DFT results

When Ru3Co5Ni2 intermetallic (Cm) is calculated with PBEsol, the mean distance from Ru to its 12 nearest neighbours is 2.538 Å.

When Ge_Mg in bridgmanite (MgSiO3) (site fraction 1/8) is calculated with HSE06, the lattice constant a is 4.947 Å, the lattice constant b is 6.925 Å, the lattice constant c is 4.814 Å, the mean distance from the doped site to its 8 nearest neighbours is 2.323 Å and the change in volume per atom is 2.016 %.

When a (101) film of LaPd4In2 (about 9 Å thick (on the ordered crystal's own axes), with Sn for the outermost In) is calculated with PBEsol, the work function is 4.52 eV.

When Te_Se in nickel indium tin selenide Ni3InSnSe2 (R-3m) (site fraction 1/8) is calculated with LDA, the density of states within about 0.4 eV of the Fermi level is 0.552 states/eV per atom.

We ran PBEsol on In substituting for Mg (next to 4 Mg and 4 Zr) in Mg2ZrRh (F-43m) (1 in 16) and found that its substitution energy is -0.62 eV.

When YPd2Ga (Pnma) is calculated with PBEsol, the volume is 17.7 Å³/atom.

When a (100) slab of Nb8V2Mo intermetallic (C2/m) (d_slab = 15.1 Å) is calculated with r²SCAN+SOC, the theoretical band gap is 0.00 eV.

When Zn2CdInGa2 intermetallic (P4mm) is calculated with PBEsol (remark: doubtful), the energy of mixing from ZnInGa and ZnCdGa in the P4/nmm structure is 2.810 meV/atom.

When the (10-10) surface of WMoC (P-3m1) (5.3 Å film) is calculated with HSE06, the density of states within about 0.2 eV of the Fermi level is 0.557 states/eV per atom.

We ran HSE06 on the (001) surface of TaPt2 (I4/mmm) (8.4 Å film) and found that its work function is 5.48 eV.

We ran PBEsol on neutral v_Sr (site 2 of 2) in strontium iron copper oxide Sr3FeCu2O9 (P-3) (cell size N_atoms = 45) and found that its density of states within about 0.4 eV of the Fermi level is 0.668 states/eV per atom, its spin polarisation near the Fermi level is -13.08 %, its net spin moment of the cell is 11.96 μB and its largest spin moment on one atom is 2.103 μB.

We ran HSE06 on a neutral Mo vacancy (site 2 of 2) in Mo2RhPt (Pmm2) (32-atom cell, from the pure elements) (remark: doubtful: it includes the strain energy of another functional's geometry) and found that its defect formation energy is 3.22 eV.

When SnSiO4(010) surface (Cmmm) (d_slab = 12.9 Å) is calculated with LDA (remark: doubtful: it includes the strain energy of another functional's geometry), the surface energy is 1.53 J/m2.

We ran r2SCAN on Sn_Fe (site 2 of 2) in angelellite (Fe4As2O11) (site fraction 1/8) (remark: not the ground state) and found that its net spin moment of the cell is 34 μB and its largest spin moment on one atom is 3.983 μB.

We ran r2SCAN on Sr2IrCo (R3m) and found that its density of states within about 0.4 eV of the Fermi level is 0.626 states/eV per atom, its spin polarisation near the Fermi level is -28.40 % and its largest spin moment on one atom is 1.598 μB.

We ran HSE06 on Hf4FeGa intermetallic (P4/mcc) and found that its density of states within about 0.4 eV of the Fermi level is 0.692 states/eV per atom.

We ran PBEsol+DMFT on a (11-20) slab of CoCu3 intermetallic (P-6m2) (d_slab = 3.7 Å) and found that its theoretical band gap is 0.00 eV.

When neutral v_Cs (12-fold site) in Cs2TeOF4 (Cmcm) (cell size N_atoms = 32) is calculated with HSE06, the theoretical widest gap near the Fermi level is 4.910 eV, the theoretical gap between filled and empty levels is 1.541 eV, the net spin moment of the cell is 1 μB and the largest spin moment on one atom is 0.126 μB.

We ran HISS on a (001) slab of Zr3Au2Zn4 intermetallic (C2/m) (d_slab = 14.0 Å) (remark: doubtful: it includes the strain energy of another functional's geometry) and found that its surface energy is 1.50 J/m2.

We ran PBEsol on Pt2Cu intermetallic (Cmcm) and found that its theoretical band gap is 0.00 eV.

We ran HSE06 on a (010) slab of NbCuSn intermetallic (Pnma) (d_slab = 7.8 Å) and found that its density of states within about 0.2 eV of the Fermi level is 0.373 states/eV per atom.

When As_Zn (site 1 of 8) in zinc sulfide ZnS (P3m1) (site fraction 1/24) is calculated with PET-OMat-S (machine-learned potential), the substitution energy is 3.40 eV.

We ran r2SCAN on a (110) slab of Nb5Cu intermetallic (P4/mmm) (d_slab = 9.3 Å) and found that its surface energy is 2.27 J/m2.

When the scandium hafnium niobium germanide Sc2HfNbGe2 (P-4m2) is calculated with r2SCAN, the volume is 19.7 Å³/atom.

We ran HISS on a (010) slab of silver zinc gallium sulfide AgZnGaS3 (Cm) (d_slab = 7.6 Å) and found that its theoretical band gap is 3.59 eV.

When CaPd4Ga6 (P-6m2) is calculated with optB88-vdW (remark: doubtful: it includes the strain energy of another functional's geometry), the energy of formation is -0.55 eV/atom.

We ran r2SCAN on Te_Se (next to 4 Zn) in CdZn7S6Se2 (P1) (site fraction 1/4) and found that its substitution energy is 0.93 eV.

When Co2Ag2Cu intermetallic (R3m) is calculated with PBEsol, the elastic constant C13 is 94.09 GPa, the elastic constant C33 is 251.5 GPa, the elastic constant C44 is 48.62 GPa, the largest spin moment on one atom is 1.753 μB, the Poisson's ratio (Hill average) is 0.337 and the longitudinal speed of sound in a polycrystal is 4.896 km/s.

We ran HSE06@PBE on GeSiO4(001) surface (P-421m) (d_slab = 5.6 Å) and found that its electron affinity is 4.48 eV.

When a neutral V vacancy (next to 7 Mo and 7 V) in V3Mo2 (R-3m) (35-atom cell, Mo-rich) is calculated with PET-MAD-S 1.6 (machine-learned potential), the defect formation energy is 3.31 eV.

We ran r²SCAN+D3(BJ)-ATM on HfZr3STe7 (P3m1) and found that its density of states within about 0.4 eV of the Fermi level is 0.220 states/eV per atom.

We ran SevenNet-0 (machine-learned potential) on Na2ZnCuF6 (Amm2) and found that its volume is 11.9 Å³/atom.